Formula	Space group	System	Theory	Remark	Result	experimental value
fcc cobalt	-	(110)-oriented surface, 8.6 Å film	EAM (force field)	-	surface energy per unit area 2.58 J/m2	Co (Fm-3m): mean surface energy = 1.95 J/m² (solid-vapour, near melting point)
trigonal tin hafnium titanium oxide (SnHfTi₂O₈)	P3m1, No. 156	-	MACE-MPA-0+D3(BJ) (machine-learned potential)	-	formation energy per atom -2.73 eV/atom	-
WMoSe4	Pmma	sheet, 1 layer	HSE06@PBE	-	CBM depth below vacuum 3.30 eV	-
L12 FeNi₃	-	-	vdW-DF-cx	doubtful: it includes the strain energy of another functional's geometry	formation energy per atom -0.07 eV/atom	-